Simulation summary

1. BeB2O4 (I-42d): hybrid DFT (HSE06) formation energy per atom -2.49 eV atom⁻¹